Calculated properties

Compound	System	Functional	Height of B above the clean surface's top atoms [Å]	Distance from B to the nearest Ru [Å]	Bader charge of B [e]
atomic boron on the stepped (10-15) surface of ruthenium	1.0 B atoms/nm², most stable site	rev-vdW-DF2	-0.06	2.08	-0.06